orthorhombic Y2Zn3 (131) (Cmcm)
functional: r2SCAN meta-GGA
work function: 3.53 eV